Calculated properties

rutile SnO2, V_{Sn}, charge -2, spin 1, about Ci symmetry, nucleus: Sn with 6 O at 2.02 to 2.08 Å, 2.07 Å from the atom with the most spin, mean of 2 alike
functional: HSE06
remark: this charge is never the stable one
spin density integrated over the atom's Voronoi cell: -0.007 electrons
Ns↑ − Ns↓ in the atom's PAW sphere: -0.005 electrons
PAW-sphere p spin population of the atom: -0.008 electrons
f-projected spin magnetization within the atom's PAW sphere: 0.003 electrons

diamond cubic Si [Fd-3m], F_{i}–Au_{Si} pair, charge +1, spin 1/2, about Cs symmetry, nucleus: Si with 4 Si at 2.34 to 2.37 Å, 5.6 Å from the atom with the most spin
functional: r²SCAN on HSE06 geometries
spin density integrated over the atom's Voronoi cell: 0.009 electrons

α-quartz SiO2 [P3221], Sn on Si's site next to interstitial O, charge +1, spin 1/2, about C1 symmetry, nucleus: Si with 4 O at 1.61 to 1.62 Å, 3.67 Å from the atom with the most spin
functional: HSE06
spin density integrated over the atom's Voronoi cell: 0.000 electrons

zinc-blende SiGe [F-43m], vacancy of Ge next to interstitial F, an ordered alloy, charge -1, spin 1, about Cs symmetry, nucleus: Si with 4 Ge at 2.40 to 2.42 Å, 2.42 Å from the atom with the most spin, mean of 2 alike, the lower in isotropic coupling's size of 2 such
functional: PBEsol on HSE06 geometries
spin density integrated over the atom's Voronoi cell: 0.051 electrons